DFT results

trigonal B₄In₂PSb₅ (P3m1), biaxial ε∥ = +0.75%, (0001) plane by DFT (PBEsol) => electronic density of states near the Fermi level (within about 0.4 eV) 0.340 states/eV per atom
Cu2Ge (Pnma) by DFT (PBEsol) => electronic density of states near the Fermi level (within about 0.4 eV) 0.310 states/eV per atom, energy per atom referenced to the Fm3̄m structure -96.62 meV per atom
PdSe2 (C2/m) by r2SCAN meta-GGA => electronic density of states near the Fermi level (within about 0.4 eV) 0.372 states/eV per atom
rhombohedral O₈SbTi₃Zn₂ (R3̄m), biaxial ε∥ = -1%, (101̄0) plane by HSE12+SOC => electronic density of states near the Fermi level (within about 0.4 eV) 0.151 states/eV per atom
SrMg2Ir4Si4 (I-42m), -3% uniaxial strain along [100] by DFT (PBEsol) => electronic density of states near the Fermi level (within about 0.4 eV) 0.384 states/eV per atom, elastic strain energy 8.930 meV per atom, stress along the uniaxial loading direction (positive for tension) -5.387 GPa
monoclinic Ag₂Al₉Cu₄ (C2) by r2SCAN meta-GGA => electronic density of states near the Fermi level (within about 0.4 eV) 0.294 states/eV per atom
orthorhombic PtSiTa (Pnma), biaxial ε∥ = +1.5%, (001) plane by DFT (PBEsol) => electronic density of states near the Fermi level (within about 0.4 eV) 0.513 states/eV per atom, elastic strain energy 7.461 meV per atom, average of the two in-plane principal stresses (tension taken as positive) 5.323 GPa
cubic GaPdS₈W₄ (F4̄3m) by DFT (PBEsol) (remark: doubtful: the average over energy may be far from the value at the Fermi level itself, and can even change the other way) => electronic density of states near the Fermi level (within about 0.4 eV) 0.451 states/eV per atom
AgAuIn4 (Ama2) by HSE06 hybrid DFT (remark: doubtful) => electronic density of states near the Fermi level (within about 0.4 eV) 0.294 states/eV per atom
tetragonal Ge₂Rh₂U (I4/mmm) by OFR2 => electronic density of states near the Fermi level (within about 0.4 eV) 0.876 states/eV per atom, largest local magnetic moment (spin contribution) 2.273 Bohr magnetons
orthorhombic CoCu₃ (Cmcm), 90-degree spiral spin configuration by DFT (PBEsol) => electronic density of states near the Fermi level (within about 0.4 eV) 0.896 states/eV per atom, largest local magnetic moment (spin contribution) 1.307 Bohr magnetons, ΔE with respect to the parallel-spin start 121.7 meV per Co atom
triclinic Nb₂Si₆Ta (P1) by MVS => electronic density of states near the Fermi level (within about 0.4 eV) 0.276 states/eV per atom
tetragonal Co₆MoTi (I4/mmm) by DFT (PBEsol) => electronic density of states near the Fermi level (within about 0.4 eV) 1.093 states/eV per atom
tetragonal As₆B₇N (I4̄m2), cell parameters taken from B₇NP₆ by DFT (PBEsol) => electronic density of states near the Fermi level (within about 0.4 eV) 0.024 states/eV per atom
NbW3Se6Te2 (P-6m2), -0.8% uniaxial strain along [1-100] by r2SCAN+D3(BJ) => electronic density of states near the Fermi level (within about 0.4 eV) 0.251 states/eV per atom, elastic strain energy 0.000 meV per atom, stress along the uniaxial loading direction (positive for tension) -0.476 GPa
trigonal Mo₂Re₂S₇Se (P3m1) by optB88-vdW => electronic density of states near the Fermi level (within about 0.4 eV) 0.517 states/eV per atom